First-principles data

We ran PBE0@PBE on RbLiTa2O6 [R32] (at 10 GPa) and found that its theoretical direct band gap is 5.032 eV.
We ran GGA-PBEsol on an ultrathin sheet of ordered PtS1.5Se0.5 (remark: doubtful) and found that its EA is 4.3 eV.